We ran vdW-DF2 on TbPtP (space group P-6m2) and found that its magnetic moment is 1.94 μB per atom.